Pb₂KCsAs₂ (P3m1) was studied in r²SCAN, where its directionally averaged hole effective mass (harmonic mean) equals 0.416 m0, its polycrystalline shear modulus in the Voigt-Reuss-Hill approximation equals 13.41 GPa, its Hill-averaged Young's modulus equals 33.69 GPa, its elastic stiffness constant C11 equals 44.06 GPa and its elastic stiffness constant C12 equals 16.11 GPa.
Within GLLB-SC, ScPS₄ (scandium thiophosphate) (P1̄) ((001) in-plane biaxial strain of -2.25%) (remark: doubtful) is found to have a directionally averaged hole effective mass (harmonic mean) of 1.232 m0.